DFT results

crystal, space group, theory, remark, energy of mixing from CdTe and HgTe in the P42/mnm structure [meV/atom]
CdHg3Te4, Amm2, WC, doubtful: it includes the strain energy of another functional's geometry, 5.578
ordered Cd₀.₇₅Hg₀.₂₅Te, Amm2, r2SCAN, -, 2.839